ordered Sn₀.₃₇₅Si₀.₁₂₅Ge₀.₅ (space group No. 215), substitutional Sb on the Sn site (Sb_Sn), 1 in 12 | DFT-r2SCAN | substitution energy: 0.8 eV
wurtzite indium nitride (space group No. 186), substitutional Pb on the In site (Pb_In), 1 in 18 | PET-OMat-S (machine-learned potential) | substitution energy: 1.6 eV